Simulation summary

compound	symmetry	case	functional	remark	result
TiIrRhIn	I-4m2	-0.5% equibiaxial strain in (001)	DFT-LDA	-	density of states within about 0.2 eV of the Fermi level 0.308 states/eV per atom; mean Fermi velocity 6.380 10⁵ m/s; energy relative to the unstrained cell 0.732 meV/atom; mean in-plane stress, positive in tension -1.358 GPa
Ti2Pd2Cu2InAl	P-4m2	-	HSE06 hybrid DFT	-	volume 15.0 Å³/atom
Ca2Cd3Se4Te	Cm	ε_[100] = +0.75%, uniaxial	HSE06 hybrid DFT	-	lattice constant a 13.21 Å; lattice constant b 5.881 Å; lattice constant c 9.280 Å; density 5.587 g/cm³; mean distance to the nearest neighbour 2.826 Å; shortest distance from Cd to its first shell of neighbours 2.713 Å
BaInAu2Zn	I-4m2	-	DFT (PBEsol)	-	resistivity times mean free path, ρλ (in the basal plane) 11.60 10⁻¹⁶ Ω m²; resistivity times mean free path, ρλ (along c) 20.40 10⁻¹⁶ Ω m²; Poisson's ratio (Hill average) 0.388; longitudinal speed of sound in a polycrystal 2.971 km/s; transverse speed of sound in a polycrystal 1.269 km/s; elastic Debye temperature 148.3 K
MgCd3F8	Immm	-	r2SCAN meta-GGA	-	density 5.042 g/cm³; mean distance to the nearest neighbour 2.085 Å; lattice constant a 6.790 Å; lattice constant b 7.044 Å; lattice constant c 7.071 Å; mean distance from Mg to its 6 nearest neighbours 2.023 Å
β-W-type Nb3In	-	-0.5% equibiaxial strain in (110)	DFT-LDA	-	density of states within about 0.2 eV of the Fermi level 1.500 states/eV per atom; mean in-plane stress, positive in tension 0.007 GPa
Ti10CdIn	C2/m	ε_[100] = -3%, uniaxial	DFT (PBEsol)	without LO-TO splitting	highest zone-center phonon 263 cm-1
Ga6As5Sb	P3m1	-	r2SCAN meta-GGA	-	volume 23.7 Å³/atom
TiPtS2Se2	P3m1	ε_[1-100] = -3%, uniaxial	rVV10	-	lowest optical phonon at the zone centre (negative if imaginary) 28.86 cm⁻¹
BaCaSnO4	Cmcm	-	r2SCAN meta-GGA	-	electron effective mass 0.38 m_e
Pd4Ni	I4/mmm	-2% uniaxial strain along [110]	MEAM (force field)	without LO-TO splitting	highest zone-center phonon 227 cm-1
ThTl2F6	P-62m	-	HSE06 hybrid DFT	-	calculated band gap 4.77 eV